First-principles data

According to r²SCAN+rVV10, rhombohedral Ca2Co3Ag (R-3m) has an atomic volume of 17.1 Å³/atom.
At the DFT-r2SCAN level, tetragonal HfZr4N5 (I4/mmm) (ε_biax = +0.75% in the (110) plane) shows a D(E) averaged from about 0.2 eV below to about 0.2 eV above E_F of 0.321 states/eV per atom, an E_strain of 2.428 meV per atom and a half-trace of the in-plane stress tensor (compression negative) of 4.541 GPa.
At the DFT-HSE06 level, orthorhombic Ga5Al3P8 (Amm2) (-3% strain along [001], no Poisson relaxation) shows a calculated electronic band gap of 2.01 eV.
According to SG4, monoclinic Au6In2Ag (C2/m) (remark: doubtful: it includes the strain energy of another functional's geometry) has a formation energy per atom of -0.11 eV atom⁻¹.